- Hf2Mn3Fe [R-3m], +2% uniaxial strain along [0001]: HSE06 magnetization M 1.83 μB/atom
- MnBa2O2Cl2 [I4/mmm], fixed Sr2MnO2Cl2 cell: PBEsol+SOC magnetization M 0.65 μB/atom
- MnTe [Cmc2_1], +1.6% axial strain in the [100] direction: LMBJ magnetization M 0.00 μB/atom
- PbCoIrMn [F-43m], 12 GPa: WC magnetization M 1.26 μB/atom
- Sn3V [I4/mmm]: r2SCAN+D3(BJ)-ATM magnetization M 0.78 μB/atom
- VRh2Ni [P4/mmm], on the lattice of TiRh2Ni: GAM magnetization M 0.00 μB/atom
- FeScB2O6 [R-3]: LDA+U (remark: not the ground state) magnetization M 0.50 μB/atom
- CrCuO2 [Cmcm], 1.5 GPa: TASK magnetization M 0.00 μB/atom
- FeAlB2O6 [R-3]: HSE06 (remark: not the ground state) magnetization M 0.50 μB/atom
- TlMoOCl4 [C2]: r2SCANh magnetization M 0.14 μB/atom
- CrMgCl6 [R-3]: PBEsol+U magnetization M 0.25 μB/atom
- Mn2HfS6 [P-3m1]: r2SCAN+rVV10 magnetization M 0.67 μB/atom
- PtNi4 [I4/m]: PBEsol magnetization M 0.58 μB/atom
- MoInO4 [I41md]: HSE06 magnetization M 0.17 μB/atom
- CoMoN2 [P63/mmc]: r2SCAN magnetization M 0.75 μB/atom
- ZnIrCo2 [P4/mmm]: LDA magnetization M 0.91 μB/atom
- NiPt2W [I4/mmm], fixed TaPt2Ni cell: HSE06 magnetization M 0.08 μB/atom
- TaFeCoPb [F-43m]: PBEsol+SOC magnetization M 0.50 μB/atom
- OsHCl6 [C2/m], 2 GPa: r2SCAN+rVV10 magnetization M 0.00 μB/atom
- Cs2Pd2CoS4 [Fmmm]: HSE06 magnetization M 0.11 μB/atom
- MnC2N2SeS [Cm]: r2SCAN (remark: not the ground state) magnetization M 0.71 μB/atom
- Cs3CuF6 [P-1], at 2 GPa: HISS magnetization M 0.20 μB/atom
- ZrNiF6 [R-3]: PBEsol magnetization M 0.25 μB/atom
- Fe6SnGe [P4/mmm]: r2SCAN magnetization M 1.98 μB/atom
- Ni2Ge3O8 [C2/m]: PBEsol magnetization M 0.31 μB/atom
- ilmenite FeTiO3: HISS magnetization M 0.80 μB/atom
- Bi3AuFe [P2_1/m]: PBEsol+SOC magnetization M 0.40 μB/atom
- Bi2Fe [I4/mcm]: r2SCAN magnetization M 0.90 μB/atom
- Fe3VZr2 [R-3m], 8 GPa: r2SCAN+rVV10 (remark: doubtful) magnetization M 0.61 μB/atom
- WVSe3Te [P3m1], fixed TaWSe3Te cell: HSE06+D3(BJ) magnetization M 0.17 μB/atom
- L12 CrPd3 [Pm-3m]: WC (remark: not the ground state) magnetization M 0.69 μB/atom
- MnVF6 [R-3]: PBEsol+SOC magnetization M 0.75 μB/atom